| Formula | Symmetry | Case | Functional | Remark | Result |
|---|---|---|---|---|---|
| InSb2Te4 | R-3m | - | Meep, on r2SCAN+rVV10 | - | wire-grid polarizer extinction ratio at 248 nm 12.4 dB; transmission of the wire grid at 248 nm 39 % |
| CuMg2IrO6 | R3 | - | Meep, on r2SCAN with the gap of HSE06 | - | wire-grid polarizer extinction ratio at 248 nm 8.4 dB; transmission of the wire grid at 248 nm 49 % |
| YCrO4 | I41/a | - | Meep, on r2SCAN+U with the gap of HSE06 | - | wire-grid polarizer extinction ratio at 248 nm 13.0 dB; transmission of the wire grid at 248 nm 63 % |
| TiWB2 | Amm2 | gap: HSE06, wavelength: 248, period: 100, width: 30, height: 150 | an index that was given by hand | with an index that was given by hand | wire-grid polarizer extinction ratio at 248 nm 30.7 dB; transmission of the wire grid at 248 nm 46 %; optical constant n of the film at a wavelength of 248 nm 2.13; k (film, λ = 248 nm) 2.35 |
| AgNb2Te4 | C2/m | - | Meep, on r2SCAN+rVV10 | - | wire-grid polarizer extinction ratio at 248 nm 33.0 dB; transmission of the wire grid at 248 nm 45 % |
| HfZr5C5 | Cm | - | Meep, on r2SCAN | - | wire-grid polarizer extinction ratio at 248 nm 39.2 dB; transmission of the wire grid at 248 nm 43 % |
| ScZrPb | P4/nmm | - | Meep, on r2SCAN | - | wire-grid polarizer extinction ratio at 248 nm 32.3 dB; transmission of the wire grid at 248 nm 45 % |
| Bi3O2S3 | I4/mmm | gap: G0W0, wavelength: 248, period: 100, width: 30, height: 150 | Meep, on r2SCAN+rVV10 with the gap of G₀W₀@r2SCAN | - | wire-grid polarizer extinction ratio at 248 nm 43.3 dB; transmission of the wire grid at 248 nm 39 % |
| Sr2PtGa | R3m | - | Meep, on r2SCAN | - | wire-grid polarizer extinction ratio at 248 nm 10.4 dB; transmission of the wire grid at 248 nm 37 % |
| Sr3FeWO7 | I4mm | - | Meep, on r2SCAN+U with the gap of HSE06 | - | wire-grid polarizer extinction ratio at 248 nm 20.5 dB; transmission of the wire grid at 248 nm 52 % |
| LiSn2Te3 | Immm | - | Meep, on r2SCAN+rVV10 | - | wire-grid polarizer extinction ratio at 248 nm 17.2 dB; transmission of the wire grid at 248 nm 42 % |
| AgHgAsO4 | Fdd2 | - | Meep, on r2SCAN with the gap of HSE06 | - | wire-grid polarizer extinction ratio at 248 nm 10.2 dB; transmission of the wire grid at 248 nm 66 % |
| CuCrSnS4 | Imma | - | Meep, on r2SCAN with the gap of HSE06 | - | wire-grid polarizer extinction ratio at 248 nm 40.9 dB; transmission of the wire grid at 248 nm 43 % |
| ThAsSe | P4/nmm | - | Meep, on r2SCAN+rVV10 | - | wire-grid polarizer extinction ratio at 248 nm 36.6 dB; transmission of the wire grid at 248 nm 44 % |
| HoCrTeO6 | P-31c | - | Meep, on r2SCAN+U+rVV10 with the gap of HSE06 | - | wire-grid polarizer extinction ratio at 248 nm 2.5 dB; transmission of the wire grid at 248 nm 91 % |
| Sr2FeO4 | I4/mmm | - | Meep, on r2SCAN | - | wire-grid polarizer extinction ratio at 248 nm 4.3 dB; transmission of the wire grid at 248 nm 71 % |